Simulation summary

amorphous indium zinc oxide with an atomic In:Zn ratio of 1:2, Zn atom (neighbours O at 1.87, 1.99 and 2.04 Å; nearest metal In at 2.66 Å; 3.06 Å from the defect) at an O vacancy holding one H (charge 0; as H on metal; the missing O was bonded to 3 Zn; nearest metals Zn at 1.6 Å, Zn at 1.7 Å, Zn at 2.8 Å, Zn at 3.1 Å and In at 3.2 Å) by LAK on r2SCAN geometries (remark: not checked against measurements; a learned potential made the glass; the isotropic part lacks core polarization; this form is never the stable one in HSE06) -> A_iso(⁶⁷Zn) 323 MHz, ⁶⁷Zn hyperfine principal value (smallest in magnitude) 309 MHz, intermediate-magnitude ⁶⁷Zn A-tensor principal component 311 MHz, zinc-67 principal hyperfine parameter A of largest magnitude 348 MHz
AlN (aluminum nitride), Mg_Al-v_N associate, charge 0 by r2SCAN meta-GGA (remark: such values missed their lab check, which had only other elements) -> Al 2p core-electron binding energy shift ΔCEBE referenced to defect-free bulk (initial-state model, mean of 3 atoms at a distance of 2.4 Å from the defect centre) 0.62 eV, Al 2p core-electron binding energy shift ΔCEBE referenced to defect-free bulk (initial-state model, mean of 2 atoms at a distance of 3.2 Å from the defect centre) -0.17 eV, Al 2p core-electron binding energy shift ΔCEBE referenced to defect-free bulk (initial-state model, mean of 2 atoms at a distance of 3.7 Å from the defect centre) -0.20 eV
amorphous indium zinc oxide with an atomic In:Zn ratio of 1:5, Zn atom (bonded to 4 O; 3.91 Å from the defect) at interstitial H (charge -1; as H on metal; nearest metals Zn at 1.6 Å, Zn at 1.7 Å, Zn at 2.7 Å, Zn at 2.8 Å and In at 2.8 Å) by r2SCAN meta-GGA (remark: not checked against measurements; a learned potential made the glass; usually not the lowest form at this charge; without the cell's charged background, about 0.2 eV higher per unit of positive charge; with the core hole its sign may differ) -> Zn 1s binding energy shift without final-state effects, relative to the Zn average in the defect-free film 0.28 eV, initial-state Zn 1s core-level shift (CLS) from the same atom's binding energy in the pristine structure -0.04 eV
aqueous cleavage of the Sb-O bond of Sb(OH)2-OSb(OH)2 (a cluster model of the native oxide of a III-V compound of Sb) by HF2⁻, 3 further explicit waters, etchant at 1 mol/L, an alternative to the lowest path found, associative path by PBE0-D3(BJ)/SMD//B3LYP-D4 (remark: this method missed its lab check; rough, as a constrained structure stands in for a saddle) -> maximum Gibbs energy rise from the reactants or any minimum to a later transition state at 25 °C 28.8 kJ/mol